{"compound": "6-atom iridium nucleus on the clean RuO2(110) surface", "system": "unreacted adsorbed state", "method": "r2SCAN+rVV10", "remark": "this method missed its lab check; the slab's magnetism may be an artefact", "energy of the heaped or upright form less the flat-lying form [eV]": 0.25}
{"compound": "Ru_3/α-cristobalite SiO2(101), F coverage 4.9 per nm²", "system": "unreacted adsorbed state", "method": "rev-vdW-DF2", "remark": "the same calculation in r2SCAN+rVV10 missed its lab check; rests on an intact structure that is metastable against reacting with the surface", "energy of the heaped or upright form less the flat-lying form [eV]": -0.27}
{"compound": "a 5-atom Ta cluster on bare TiC(100)", "system": "unreacted with the surface", "method": "RPBE", "remark": "the same calculation in r2SCAN+rVV10 missed its lab check; rests on an intact structure that is metastable against reacting with the surface", "energy of the heaped or upright form less the flat-lying form [eV]": 0.07}
{"compound": "tungsten cluster (n = 3) on a bare monoclinic-phase HfO2(-111) substrate", "system": "unreacted adsorbed state", "method": "r2SCAN+rVV10", "remark": "this method missed its lab check; rests on an intact structure that is metastable against reacting with the surface; the flat form isn't level", "energy of the heaped or upright form less the flat-lying form [eV]": 0.52}
{"compound": "4-atom platinum nucleus on the clean AlN(10-10) surface", "system": "unreacted adsorbed state", "method": "rev-vdW-DF2", "remark": "the same calculation in r2SCAN+rVV10 missed its lab check; a larger cell may hold a lower, longer shape", "energy of the heaped or upright form less the flat-lying form [eV]": 0.43}
{"compound": "a 5-atom Rh cluster on Mo(110)", "system": "unreacted with the surface", "method": "PBEsol", "remark": "the same calculation in r2SCAN+rVV10 missed its lab check", "energy of the heaped or upright form less the flat-lying form [eV]": 2.52}
{"compound": "Al_5 adsorbed on pristine β-Mo2N(001)", "system": "unreacted adsorbed state", "method": "PBEsol", "remark": "the same calculation in r2SCAN+rVV10 missed its lab check", "energy of the heaped or upright form less the flat-lying form [eV]": 1.10}
{"compound": "4-atom Sb nucleus on H-terminated Si(111) (1 H per top Si)", "system": "unreacted adsorbed state", "method": "rev-vdW-DF2", "remark": "the same calculation in r2SCAN+rVV10 missed its lab check; the flat form isn't level", "energy of the heaped or upright form less the flat-lying form [eV]": -1.74}
{"compound": "adsorbed Ru cluster of size n = 2 on Cu(100)", "system": "unreacted adsorbed state", "method": "r2SCAN+rVV10", "remark": "this method missed its lab check", "energy of the heaped or upright form less the flat-lying form [eV]": 2.42}
{"compound": "6-atom cobalt nucleus on the clean MgO(100) surface", "system": "unreacted adsorbed state", "method": "r2SCAN+rVV10", "remark": "this method missed its lab check; the flat form isn't level", "energy of the heaped or upright form less the flat-lying form [eV]": -1.25}
{"compound": "W_3 cluster on monolayer MoTe2", "system": "unreacted adsorbed state", "method": "r2SCAN+rVV10", "remark": "this method missed its lab check; the flat form isn't level", "energy of the heaped or upright form less the flat-lying form [eV]": 0.22}
{"compound": "W5 cluster on defective freestanding 1L-MoS2, with 1 of every 16 top-face S atoms missing", "system": "unreacted adsorbed state", "method": "rev-vdW-DF2", "remark": "the same calculation in r2SCAN+rVV10 missed its lab check; rests on an intact structure that is metastable against reacting with the surface; the flat form isn't level", "energy of the heaped or upright form less the flat-lying form [eV]": -2.46}
{"compound": "4-atom aluminum nucleus on the clean TiN(100) surface", "system": "unreacted adsorbed state", "method": "r2SCAN+rVV10", "remark": "this method missed its lab check", "energy of the heaped or upright form less the flat-lying form [eV]": 1.58}
{"compound": "W_5 adsorbed on pristine β-Si3N4(0001)", "system": "unreacted adsorbed state", "method": "rev-vdW-DF2", "remark": "the same calculation in r2SCAN+rVV10 missed its lab check; an atom lies within the surface; the surface is metastable, as it has a lower form; the flat form isn't level", "energy of the heaped or upright form less the flat-lying form [eV]": 0.27}
{"compound": "5-atom copper nucleus on the clean GaN(10-10) surface", "system": "unreacted adsorbed state", "method": "rev-vdW-DF2", "remark": "the same calculation in r2SCAN+rVV10 missed its lab check", "energy of the heaped or upright form less the flat-lying form [eV]": 0.17}
{"compound": "supported Sb_3 cluster on bare α-Al2O3(0001)", "system": "unreacted adsorbed state", "method": "PBEsol", "remark": "the same calculation in r2SCAN+rVV10 missed its lab check; the flat form isn't level", "energy of the heaped or upright form less the flat-lying form [eV]": 1.33}
{"compound": "a 5-atom Ti cluster on monolayer WSe2", "system": "unreacted with the surface", "method": "PBEsol", "remark": "the same calculation in r2SCAN+rVV10 missed its lab check; rests on an intact structure that is metastable against reacting with the surface", "energy of the heaped or upright form less the flat-lying form [eV]": -0.56}
{"compound": "Mo_5 on Ru(0001)-(2×2)-O (0.25 ML, hcp sites)", "system": "unreacted adsorbed state", "method": "PBEsol", "remark": "the same calculation in r2SCAN+rVV10 missed its lab check; a larger cell may hold a lower, longer shape; rests on an intact structure that is metastable against reacting with the surface; the flat form may be barely stable, or a saddle", "energy of the heaped or upright form less the flat-lying form [eV]": -1.00}
{"compound": "Nb_4 on monolayer h-BN", "system": "unreacted adsorbed state", "method": "r2SCAN+rVV10", "remark": "this method missed its lab check", "energy of the heaped or upright form less the flat-lying form [eV]": 0.42}
{"compound": "6-atom titanium nucleus on the clean TaC(100) surface", "system": "unreacted adsorbed state", "method": "r2SCAN+rVV10", "remark": "this method missed its lab check; its magnetic state differs between methods", "energy of the heaped or upright form less the flat-lying form [eV]": 1.19}
{"compound": "3-atom copper nucleus on the clean InP(110) surface", "system": "unreacted adsorbed state", "method": "PBEsol", "remark": "the same calculation in r2SCAN+rVV10 missed its lab check; may include a change of the surface itself; an atom lies within the surface; rests on an intact structure that is metastable against reacting with the surface; the flat form isn't level", "energy of the heaped or upright form less the flat-lying form [eV]": 0.21}
{"compound": "adsorbed Ir cluster of size n = 2 on Ag(111)", "system": "unreacted adsorbed state", "method": "r2SCAN+rVV10", "remark": "this method missed its lab check", "energy of the heaped or upright form less the flat-lying form [eV]": 1.65}
{"compound": "a 5-atom Pd cluster on bare θ-TaN(0001), ending in Ta", "system": "unreacted with the surface", "method": "RPBE", "remark": "the same calculation in r2SCAN+rVV10 missed its lab check; a larger cell may hold a lower, longer shape", "energy of the heaped or upright form less the flat-lying form [eV]": 2.37}
{"compound": "adsorbed In cluster of size n = 4 on W(110)", "system": "unreacted adsorbed state", "method": "PBEsol", "remark": "the same calculation in r2SCAN+rVV10 missed its lab check", "energy of the heaped or upright form less the flat-lying form [eV]": 1.07}
{"compound": "6-atom platinum nucleus on the clean ZrN(100) surface", "system": "unreacted adsorbed state", "method": "RPBE", "remark": "the same calculation in r2SCAN+rVV10 missed its lab check; a larger cell may hold a lower, longer shape; the program warned about an electronic state", "energy of the heaped or upright form less the flat-lying form [eV]": 0.74}
{"compound": "a 4-atom Co cluster on monolayer MoSe2", "system": "unreacted with the surface", "method": "r2SCAN+rVV10", "remark": "this method missed its lab check; rests on an intact structure that is metastable against reacting with the surface", "energy of the heaped or upright form less the flat-lying form [eV]": -0.70}
{"compound": "adsorbed Au cluster of size n = 5 on Rh(111)", "system": "unreacted adsorbed state", "method": "RPBE", "remark": "the same calculation in r2SCAN+rVV10 missed its lab check; a larger cell may hold a lower, longer shape", "energy of the heaped or upright form less the flat-lying form [eV]": 0.37}
{"compound": "a 3-atom Ir cluster on bare α-MoO3(010)", "system": "unreacted with the surface", "method": "rev-vdW-DF2", "remark": "the same calculation in r2SCAN+rVV10 missed its lab check", "energy of the heaped or upright form less the flat-lying form [eV]": 1.13}
{"compound": "adsorbed Mo cluster of size n = 4 on Ti(0001)", "system": "unreacted adsorbed state", "method": "RPBE", "remark": "the same calculation in r2SCAN+rVV10 missed its lab check; rests on an intact structure that is metastable against reacting with the surface; the slab's magnetism may be an artefact", "energy of the heaped or upright form less the flat-lying form [eV]": 1.31}
{"compound": "cluster of 5 Mo atoms on the clean W termination of WC(0001)", "system": "unreacted adsorbed state", "method": "r2SCAN+rVV10", "remark": "this method missed its lab check", "energy of the heaped or upright form less the flat-lying form [eV]": 1.24}
{"compound": "a 2-atom Cu cluster on monolayer 1T-PtSe2", "system": "unreacted with the surface", "method": "PBEsol", "remark": "the same calculation in r2SCAN+rVV10 missed its lab check", "energy of the heaped or upright form less the flat-lying form [eV]": 0.53}
{"compound": "a 2-atom Mo cluster on bare Si0.5Ge0.5(100), with buckled dimers (p(2×2))", "system": "unreacted with the surface", "method": "HSE06+D3(BJ)//r2SCAN+rVV10", "remark": "the same calculation in r2SCAN+rVV10 missed its lab check; an atom lies within the surface; may include a change of the surface itself; rests on an intact structure that is metastable against reacting with the surface; the program warned about an electronic state", "energy of the heaped or upright form less the flat-lying form [eV]": 0.86}